First-principles data

formula	case	theory	remark	result
the reaction CH2* + O* → CH* + OH* on Ni(111)	-	optB88-vdW//rev-vdW-DF2	not checked against measurements	reaction energy (each species adsorbed separately) -0.17 eV
dissociation of adsorbed SiHCl into adsorbed SiCl and H on W(110)	-	r²SCAN+rVV10//rev-vdW-DF2	not checked against measurements	reaction energy (each species adsorbed separately) -0.56 eV
CH3OH* → CH2OH* + H* on Rh(111) precovered with 9.9 CO/nm²	cell cross-section 1.01 nm^2	optB88-vdW//rev-vdW-DF2	not checked against measurements	reaction energy (each species adsorbed separately) 0.60 eV
porous organosilicate glass (SiCOH) with two methyl groups to three Si (modelled as Si27C18O45H54)	reaction Si-CH3 + NH3 → Si-NH2 + CH4 of one molecule with one Si-CH3 bond, at one 1.84 Å bond picked for a low transition state and for a low product, with the attacked Si bonded to 3 O and 1 C, and the leaving C to 3 H and 1 Si at angles of 111°, 111° and 111° to the bond	r²SCAN on r²SCAN+rVV10 geometries	the same calculation in r2SCAN+rVV10 missed its lab check on reaction energies; the glass is a bond-switching model	reaction energy (from the free gas and the empty glass, with the by-product removed to the gas, negative if favourable) -0.81 eV
amorphous TiO2 with 4.1 OH per 100 Å² of surface	reaction [C6H6N]* + TiCl4 → Cl* + [C6H6N]TiCl3 at a full inhibitor layer of aniline (bound by aniline + OH* → C6H6N* + H2O; 2.7 per nm²), less one molecule per cell,, simulation cell cross-section 1.46 nm²	HSE06-D3(BJ)//r²SCAN+rVV10	not checked against measurements; one patch of a glass that a learned potential made	reaction energy (from the separated reactants to the separated products) 0.03 eV
amorphous Ta2O5 with 4.7 OH per 100 Å² of surface	reaction O-H* + Ru(EtCp)2 → O-Ru(EtCp)* + EtCpH (Ru(EtCp)2 = bis(ethylcyclopentadienyl)ruthenium) at a full inhibitor layer of butylphosphonic acid (bound by BuPO3H2 + OH* → PC4H10O3* + H2O; 4.7 per nm²), less one molecule per cell,, simulation cell cross-section 1.27 nm²	r²SCAN+rVV10	not checked against measurements; one patch of a glass that a learned potential made; the reference layer relaxed to a lower form; the slab has a lower form	reaction energy (from the separated reactants to the adsorbed products) 1.57 eV
Langmuir–Hinshelwood step NH* + O* → OH* + N* on Al-terminated Al3Ta(110)	-	optB88-vdW//rev-vdW-DF2	not checked against measurements	reaction energy (each species adsorbed separately) 1.04 eV
CHOH* → CH* + OH* reaction on silicon-terminated PtSi(011) (axes b < a < c)	-	rev-vdW-DF2	not checked against measurements; the surface itself rearranges	reaction energy (each species adsorbed separately) -0.97 eV
reaction H2* + Cl* → HCl* + H* on Mo/N-terminated β-Mo2N(001)	-	r²SCAN+rVV10//rev-vdW-DF2	not checked against measurements	reaction energy (each species adsorbed separately) 1.80 eV
otherwise clean Si(001)-2×1 with one C atom in the nearest like top site not bonded to the site	reaction SiH2* → SiH* + H* (decomposition of an adsorbed fragment; the group's H moves to a surface Si atom that is two bonds from its site) bridging the two atoms of one dimer (Si and Si), periodic surface cell, 2.36 nm²	RPBE//r²SCAN+rVV10	not checked against measurements	reaction energy (to the product, at the best site found) -0.31 eV
hydroxylated (-111) surface of monoclinic ZrO2, with 4.5 bridging OH groups per nm²	reaction [C4H9S]* + Ru(tmm)(CO)3 → [C4H9S]Ru(tmm)(CO)2* + CO (Ru(tmm)(CO)3 = tricarbonyl(trimethylenemethane)ruthenium) at a full inhibitor layer of butanethiol (bound by BuSH + OH* → C4H9S* + H2O; 3.0 per nm²), simulation cell cross-section 1.33 nm²	optB88-vdW//r²SCAN+rVV10	not checked against measurements	reaction energy (from the separated reactants to the adsorbed products) 0.05 eV; reaction energy (from the separated reactants to the separated products) 0.22 eV
the reaction NHNH* → NHN* + H* on Ru(10-11)	-	r²SCAN+rVV10//rev-vdW-DF2	not checked against measurements	reaction energy (each species adsorbed separately) -0.21 eV
TaBr4(ads) → TaBr3(ads) + Br(ads) on ε-TaN(10-11) (N termination)	-	rev-vdW-DF2	this method puts whole depositions too far uphill	reaction energy (each species adsorbed separately) -0.76 eV
Si(100)-(2×1) passivated with one F per dimer atom (two per dimer)	etch step (*Si)2GeF2 → the surface without it + GeF2(g) (GeF2 leaving; once the site has reacted with 1 F2; Ge in place of the reacting Si atom), 1.18 nm^2 surface supercell	HSE06-D3(BJ)//r²SCAN+rVV10 with a ωB97M-V cluster correction	r2SCAN+rVV10 missed its lab check on desorption	reaction energy (to the separated products) 2.31 eV; desorption energy of the gaseous product 0.43 eV
amorphous SiO2 with 4.1 OH per nm²	reaction O-H* + O-Hf(NEt2)3* → (O)2Hf(NEt2)2* + HNEt2 (later ligand exchange; following O-H* + Hf(NEt2)4 → O-Hf(NEt2)3* + HNEt2; the grafted Hf is bonded to one O of the surface), 1.45 nm² cell	ωB97M-V//r²SCAN+rVV10	not checked against measurements; one patch of a glass that a learned potential made	reaction energy (to the separated products, at the best site found) -0.21 eV
reaction Mo((CH3)3CN)(N(CH3)2)2* → Mo((CH3)3CN)(N(CH3)2)* + N(CH3)2* on Si-terminated Mo3Si(110)	-	r²SCAN+rVV10//rev-vdW-DF2	this method puts whole depositions too far uphill	reaction energy (each species adsorbed separately) -0.59 eV